First-principles data

formula  system  functional  remark  initial-state chemical shift of the O 1s binding energy from its mean in the defect-free film [eV]  initial-state contribution to the O 1s binding energy shift, referenced to the same atom with no defect present [eV]
amorphous InGaZnO_x (In/Ga/Zn molar ratio 1/2/1)  O atom (bonded to 3 Ga and 1 Zn; 3.45 Å from the defect) at an O vacancy holding one H (charge -1; as H on metal; the missing O was bonded to 3 Ga; nearest metals Ga at 1.4 Å, Zn at 2.0 Å, Ga at 2.3 Å, Zn at 3.0 Å and Ga at 3.2 Å)  DFT (r2SCAN)  not checked against measurements; a learned potential made the glass; metals trap two of the electrons, and in HSE06 such forms are almost never as stable as charge +1; without the cell's charged background, about 0.2 eV higher per unit of positive charge; with the core hole its sign may differ  -0.12  -0.07